Computed values

Formula & Space group & System & Functional & Remark & Result \\
\hline
SiOCH, modeled as methylated amorphous SiO$_{2}$ with 2.8 Si-CH$_{3}$ and 1.4 OH per nm² & - & reaction C4H11O3Si* + H* → C4H10 + H2O3Si* at a full inhibitor layer of butyltrihydroxysilane (bound by Si(nBu)(OH)3 → SiC4H11O3* + H*; 2.8 per nm²), simulation cell cross-section 1.45 nm² & transition-state theory on HSE06-D3(BJ)//r2SCAN+rVV10 & r2SCAN+rVV10 missed its lab check on layers' densities and losses; one patch of a glass that a learned potential made; the slab may have a lower form & log10 of the net rate per site in s⁻¹, ignoring competing reactions (150 °C) -17.7; log10 of the net rate per site in s⁻¹, ignoring competing reactions (250 °C) -11.9; log10 of the net rate per site in s⁻¹, ignoring competing reactions (350 °C) -7.9; log10 of the net rate per site in s⁻¹, ignoring competing reactions (450 °C) -5.1 \\
bare NiSi (010) substrate (Pnma axes, b < a, c) & - & Cl atom (bonded to B, and to Ni of the surface) of intact adsorbed BCl3, adsorbed at a surface density of 0.89 × 10¹⁴ per cm² & RPBE ΔSCF on r2SCAN+rVV10 geometries & its lab check passed, but had no case like this; the thin slab distorts; the surface is metastable, as it has a lower form; at best metastable, as a reacted form is lower & core-level Cl 2p3/2 binding energy (from the Fermi level, calibrated to one measured line) 199.26 eV \\
thermal ALD of TaSi$_{2}$ on Si-terminated TaSi$_{2}$(10-12) using Ta(N(CH$_{3}$)$_{2}$)5 followed by SiHCl$_{3}$ and then H$_{2}$ & - & doses: 10 Pa for 2 s then 100 Pa for 10 s then 100 Pa for 10 s, with 5 s purges & a mean-field microkinetic model on r2SCAN+rVV10//rev-vdW-DF2 (worse than guessing on published processes) & this model missed its lab check; the model has no sink for the precursor's carbon, so any that stays limits growth; saturation is unsure, as dense layers rebuild the surface; no growth of TaSi2, with solid Si3N4 favoured; that may be false, as this functional puts deposition too far uphill & net Si growth per cycle (100 °C) 0.00 atoms/nm²; net Ta growth per cycle (100 °C) 0.00 atoms/nm²; net Si growth per cycle (300 °C) 0.00 atoms/nm²; net Ta growth per cycle (300 °C) 0.00 atoms/nm² \\
BN & F-43m & B vacancy, charge -2, spin 1/2, about C3v symmetry, nucleus: B with 4 N at 1.52 to 1.59 Å, 1.52 Å from the atom with the most spin, mean of 3 alike & PBEsol on HSE06 geometries & not a gapped ground state in this method & isotropic ¹¹B hyperfine coupling a -10.2 MHz; axial ¹¹B hyperfine coupling b (A∥ = a + 2b) 1.93 MHz; quadrupole coupling eQVzz/h of ¹¹B 0.57 MHz; net spin on the atom (in its Voronoi cell) 0.000 electrons \\
amorphous HfO2 with 6.7 OH per nm² & - & reaction Hf(NEtMe)4 → HfC12H32N4(H)* (in which the surface's O-H bond parts, with what it took from the surface in brackets; Hf(NEtMe)4 = tetrakis(ethylmethylamido)hafnium) at a full inhibitor layer of trimethoxy(propyl)silane (bound by Si(nPr)(OMe)3 + H* → SiC5H13O2* + CH4O; 2.5 per nm²), 1.19 nm² cell & ωB97M-V//r2SCAN+rVV10 & not checked against measurements; one patch of a glass that a learned potential made; other bonds change too & reaction energy (from the separated reactants to the adsorbed products) -0.05 eV \\
the reaction Ru(CO)* → Ru* + CO* on Ru(10-11) & - & - & RPBE//rev-vdW-DF2 & this method puts whole depositions too far uphill & reaction energy (each species adsorbed separately) -0.09 eV \\
InGaZnO$_{4}$ in a low-density amorphous state at 4.75 g/cm³ & - & In atom (bonded to 5 O; 3.96 Å from the defect) at interstitial H (charge -1; as H on metal; nearest metals Ga at 1.5 Å, Ga at 3.2 Å and In at 4.0 Å) & r2SCAN & not checked against measurements; a learned potential made the glass; usually not the lowest form at this charge; without the cell's charged background, about 0.2 eV higher per unit of positive charge; with the core hole its sign may differ & initial-state In 1s binding-energy shift (relative to its element's mean in the defect-free film) 0.25 eV; initial-state In 1s binding-energy shift (relative to the same atom without the defect) 0.00 eV \\
w-GaN:In with In at 50% of cation sites & - & 0 GPa, Ga$_{24}$In$_{24}$N$_{48}$ quasirandom supercell, single configuration, one polar domain & r2SCAN & not checked against measurements & elastic constant C11 276 GPa; elastic constant C12 120 GPa; elastic constant C13 96 GPa; elastic constant C33 293 GPa; elastic constant C44 69 GPa \\
gaseous Ni(C6H9O2)2 (C6H9O2 has SMILES CC(=O)C(C)=C(C)[O-]) & - & from the crystal with space group P-1, 1 formula unit per primitive cell & r2SCAN on an unrelaxed geometry taken from a crystal & - & energy of the S = 1 state relative to the S = 0 state 88 kJ/mol \\
alpha-Al$_{2}$O$_{3}$ & - & Se atom occupying an O lattice site & DD-RSH-CAM & this charge state isn't settled & distance from the Se atom to its nearest neighbour, O (charge +6) 1.66 Å; displacement of the Se atom from the lattice site (charge +6) 1.19 Å; distance from the Se atom to its nearest neighbour, O (charge +5) 1.68 Å; displacement of the Se atom from the lattice site (charge +5) 1.29 Å; distance from the Se atom to its nearest neighbour, O (charge +4) 1.72 Å; displacement of the Se atom from the lattice site (charge +4) 1.28 Å \\
amorphous Ga-Zn oxide (Ga:Zn = 1:2) & - & Zn atom (neighbours O at 1.92, 1.93, 1.98 and 2.16 Å; nearest metal Ga at 2.86 Å; 5.1 Å from the defect) at an O vacancy (charge +1; the missing O was bonded to 1 Ga and 3 Zn; nearest metals Ga at 1.6 Å, Zn at 2.3 Å, Zn at 2.4 Å, Zn at 2.5 Å and Ga at 3.5 Å) & HSE06 on r2SCAN geometries & a learned potential made the glass; this form is never the stable one in HSE06 & net s spin on the atom (in its PAW sphere) 0.002 electrons; net p spin on the atom (in its PAW sphere) 0.002 electrons; net d spin on the atom (in its PAW sphere) 0.002 electrons \\
zinc-blende GaAs & F-43m & vacancy of As next to a vacancy of Ga, charge 0, atom: As with 3 Ga at 2.41 to 2.44 Å, 2.2 Å from the defect & r2SCAN & - & Bader charge of As (ground state) -0.52 e; change in the Bader charge of As (from the perfect crystal) 0.15 e \\
amorphous WO3 with 4.1 OH per nm² (a model of tungsten's native oxide) & - & inhibitor layer of (dimethylamino)trimethylsilane (bound by SiMe3(NMe2) + H* → SiC3H9* + C2H7N), 1.46 nm² cell, 0.7 molecules per nm² & r2SCAN+rVV10 & one patch of a glass that a learned potential made; sensitive to the site & highest occupied level of the slab (relative to vacuum) -7.63 eV; lowest unoccupied level of the slab (relative to vacuum) -4.95 eV \\
3C-SiC & F-43m & Pt atom occupying a C lattice site, neutral point defects, number density 1·10²⁰ cm⁻³ & HSE06 (partly with r2SCAN force constants) + T-matrix and Boltzmann transport & the same calculation in r2SCAN missed its lab check; from a small supercell, whose images affect the defect strongly & lattice thermal conductivity at 300 K (free paths limited by boundaries to 20 nm) 29.1 W/(m K); lattice thermal conductivity at 300 K (free paths limited by boundaries to 100 nm) 60.4 W/(m K); lattice thermal conductivity at 300 K (free paths limited by boundaries to 1000 nm) 89.2 W/(m K) \\
electron-induced heterolytic cleavage SeBr$_{2}$ → SeBr⁺ + Br⁻ in the gas phase & - & - & PBE0-D3(BJ)//ωB97X-D3(BJ) & not checked against measurements & thermochemical threshold energy at 0 K 7.84 eV \\
MgO & - & interstitial O, charge +1, spin 1/2, about C2h symmetry, nucleus: Mg with 6 O at 1.94 to 2.17 Å, 1.95 Å from the atom with the most spin, mean of 4 alike & PBEsol on HSE06 geometries & - & quadrupole coupling eQVzz/h of ²⁵Mg -8.72 MHz; net spin on the atom (in its Voronoi cell) -0.001 electrons \\
transition state of the gas-phase reaction HfCp2Cl2 + cyclo[NHSiH2NHSiH2] → Hf(cyclo[NSiH2NHSiH2])Cp2Cl + HCl & - & singlet path; second reactant: a molecular model of a silazane ring of two Si; surface modeled: silicon nitride & ωB97X-D3(BJ) & - & H-Cl distance (forming bond) 1.47 Å; H-Cl Mayer bond order (forming bond) 0.64 \\
1,2,4-triazole adsorbed on TiN(111), with a full layer of NH in the places of the next N & - & associative (non-dissociative) adsorption at 1.08 nm⁻² & r2SCAN+rVV10 & an idealized termination & deformation energy of the surface 0.11 eV; deformation energy of the adsorbate 0.02 eV; interaction energy of the deformed adsorbate and surface -0.68 eV; nonlocal dispersion term of the adsorption energy -0.23 eV \\
gaseous HfCl3(OSiH3) & - & name: trichloro(siloxo)hafnium & binary-encounter-Bethe (BEB) theory on Hartree-Fock orbitals with an ωB97M-V threshold & not checked against measurements; Hartree-Fock's electronic state may differ from DFT's & total electron-impact ionization cross section at 100 eV 16.7 Å²; total electron-impact ionization cross section at 200 eV 13.2 Å²; total electron-impact ionization cross section at 500 eV 7.70 Å²; total electron-impact ionization cross section at 1000 eV 4.65 Å² \\
rutile (TiO$_{2}$) & - & Cu atom occupying a Ti lattice site, charge 0, spin 3/2, about C1 symmetry, nucleus: Cu with 6 O at 1.96 to 1.99 Å, part of the defect and with the most spin & PBEsol on HSE06 geometries & transition-metal guests' couplings missed their lab check; a lower, rearranged state exists; much of the isotropic part may be the PAW potential's error; the orbital term is left out, and may be large & isotropic ⁶³Cu hyperfine coupling a -119 MHz \\
gas-phase reaction BiMe3 + H2O → BiMe2(OH) + CH4 & - & - & PBE0-D3(BJ) & not checked against measurements & reaction enthalpy at 298 K -32.1 kJ/mol; reaction entropy at 298 K and 1 bar 2 J/(mol K) \\
clean W(110) & - & reaction HfCp2Cl2 → C10H9Cl2Hf* + H* (by C-H scission; HfCp2Cl2 = dichlorobis(cyclopentadienyl)hafnium) at a full inhibitor layer of acetic acid (bound by AcOH → C2H3O2* + ½ H2; 7.4 per nm²), supercell area 1.48 nm², p$_{gas}$ = 10 Pa & transition-state theory on optB88-vdW//r2SCAN+rVV10 & not checked against measurements; from a constrained structure, not a true saddle; the final products' energy is unknown; the inhibitors move aside, over an unknown barrier; with estimated vibrations & log10 of the net rate per site in s⁻¹, ignoring competing reactions (150 °C) -69.4; log10 of the net rate per site in s⁻¹, ignoring competing reactions (250 °C) -56.5; log10 of the net rate per site in s⁻¹, ignoring competing reactions (350 °C) -47.7 \\
unimolecular decomposition of the free HC$_{3}$N cation to N + CHCC⁺ & - & parent molecule: cyanoacetylene & ωB97M-V//ωB97X-D3(BJ) & not checked against measurements & dissociation energy at 0 K 6.14 eV \\
Ca6Ag16N & Im-3m & r2SCAN structure & r2SCAN + spin-orbit coupling & - & mean Fermi velocity 5.52 ×10⁵ m/s \\